Computed values

When decomposition of adsorbed Mo(CH3)F4 to adsorbed MoF4 and adsorbed CH3 on the Mo(110) surface is calculated with RPBE//rev-vdW-DF2, the activation barrier from the adsorbed reactant is 0.78 eV.

We ran RPBE//rev-vdW-DF2 on SiHF3(a) → SiHF2(a) + F(a) on the Si-terminated (112) face of the tetragonal polymorph of MoSi2 and found that its activation barrier from the adsorbed reactant is 1.06 eV and its energy of the transition state relative to the gas-phase reactant is 1.15 eV.

We ran r2SCAN+rVV10//rev-vdW-DF2 on the reaction CH3CHC* → CH2CHC* + H* on Si-terminated ZrSi2(021) (axes c < a < b) (remark: the same calculation in rev-vdW-DF2 missed its lab check) and found that its activation barrier from the adsorbed reactant is 1.11 eV.

When the surface reaction AlH(ads) → Al(ads) + H(ads) on Ru(0001) is calculated with rev-vdW-DF2 (remark: this method missed its lab check), the activation barrier from the adsorbed reactant is 0.03 eV.